Q: What does r²SCAN+rVV10 give for triclinic C26H22N4O6 [P-1, #2]?
A: The band gap pressure coefficient is 30.0 meV/GPa, the computed volumetric deformation potential of the energy gap is -0.50 eV, the computed direct-gap volume deformation potential a_V is -0.36 eV and the bulk modulus (K) is 16.5 GPa.

Task: estimate the r²SCAN result for orthorhombic Na2H2P2O7 [Fddd, #70].
Answer: band gap pressure coefficient 61.1 meV/GPa, computed volumetric deformation potential of the energy gap -3.54 eV, computed direct-gap volume deformation potential a_V -3.82 eV and bulk modulus (K) 57.9 GPa

Task: estimate the r²SCAN+U result for monoclinic K6Fe2O5 [Cm, #8].
Answer: band gap pressure coefficient 75.5 meV/GPa, computed volumetric deformation potential of the energy gap -2.61 eV, computed direct-gap volume deformation potential a_V -2.61 eV, d(log moment)/d(log volume) 0.06 and bulk modulus (K) 34.6 GPa

Q: What does r²SCAN+U give for triclinic Zn2V4O9 [P-1, #2]?
A: The band gap pressure coefficient is 1.3 meV/GPa, the computed volumetric deformation potential of the energy gap is -0.26 eV, the computed direct-gap volume deformation potential a_V is -1.04 eV, the d(log moment)/d(log volume) is 0.25 and the bulk modulus (K) is 202 GPa.

Task: estimate the r²SCAN result for tetragonal SrAgInF6 [P42nm, #102].
Answer: band gap pressure coefficient -54.8 meV/GPa, computed volumetric deformation potential of the energy gap 3.30 eV, computed direct-gap volume deformation potential a_V 3.17 eV and bulk modulus (K) 60.3 GPa

Q: What does r²SCAN give for monoclinic silver fluosilicate [C2/m, #12]?
A: The band gap pressure coefficient is -54.2 meV/GPa, the computed volumetric deformation potential of the energy gap is 1.31 eV, the computed direct-gap volume deformation potential a_V is 1.34 eV and the bulk modulus (K) is 24.2 GPa.

Q: What does r²SCAN+rVV10 give for anti-CdCl2-type dicesium oxide?
A: The band gap pressure coefficient is 369 meV/GPa, the computed volumetric deformation potential of the energy gap is -5.17 eV, the computed direct-gap volume deformation potential a_V is -6.00 eV and the bulk modulus (K) is 14.0 GPa.

Task: estimate the r²SCAN result for tetragonal Cs3BeF5 [I4/mcm, #140].
Answer: band gap pressure coefficient 165 meV/GPa, computed volumetric deformation potential of the energy gap -4.60 eV, computed direct-gap volume deformation potential a_V -4.60 eV and bulk modulus (K) 27.8 GPa